Compound; Space group; Method; Remark; Magnetization M [Bohr magnetons per atom]
ClMgO2Sb; P2_1/m, no. 11; HSE06+D3; -; 0.0
Nb2S4Sr; Imm2, no. 44; DFT-r2SCAN; -; 0.0
ordered Mg0.5Zn0.5O; Pmc2_1, no. 26; DFT-HSE06; -; 0.0
Cs3H3Pd; P4/mmm, no. 123; DFT-r2SCAN; -; 0.0
CaCs2Te2; Ibam, no. 72; r2SCAN+rVV10; -; 0.0
ClOSc; Pmmn, no. 59; vdW-DF3-opt2; -; 0.0
H4PtSr; Immm, no. 71; DFT-PBEsol; -; 0.0
CFeNb2; P6_3/mmc, no. 194; DFT-r2SCAN; -; 0.5
NaO8Pa3; C2/m, no. 12; optB86b-vdW; -; 0.0
MgPtP; F-43m; DFT-r2SCAN; -; 0.0
TiNbS6; Pm; rev-vdW-DF2; -; 0.0
NaMgAs; Pnma; DFT-HSE06; -; 0.0
Mg2HgGa; Fm-3m; DFT-r2SCAN; -; 0.0
B2Cs3O12Ta3; P31m, no. 157; r2SCAN+rVV10; -; 0.0
Ge3Pt2; Pnma, no. 62; DFT-r2SCAN; -; 0.0
GaLi2Pt; P4_2/mmc, no. 131; DFT-r2SCAN; -; 0.0
Ag2CoO2; P-3m1, no. 164; DFT-r2SCAN; -; 0.0
Ge3Ir2Zn; Pn-3m, no. 224; DFT-r2SCAN; -; 0.0
BiO4V; Pmn2_1, no. 31; DFT-r2SCAN; -; 0.0
B3Be2O24P7; P2/c, no. 13; r2SCAN+rVV10; -; 0.0
Au3N2Th2; I4/mmm, no. 139; DFT-r2SCAN; -; 0.0
paraelectric hexagonal GaO3Y; -; DFT-HSE06; -; 0.0
Li2OsSi; P4/nmm, no. 129; DFT-r2SCAN; -; 0.0
La2O15Si6; R-3c, no. 167; DFT-r2SCAN; -; 0.0
BiAs; R3m; vdW-DF3-opt2; -; 0.0
PZr3; Pnma, no. 62; DFT-r2SCAN; -; 0.0
TiO2-II; Pbcn; r2SCAN+rVV10; -; 0.0
Ac2RuZn; P4/mmm; DFT-r2SCAN; -; 0.1
CCaS3; R-3c, no. 167; DFT-HSE06; -; 0.0
AgBa2H6; Fm-3m, no. 225; DFT-r2SCAN; the magnetic order is undecided; 0.0
Ba2Bi3K3; I-42m, no. 121; r2SCAN+rVV10; -; 0.0
IrPY; P-6m2, no. 187; DFT-r2SCAN; -; 0.0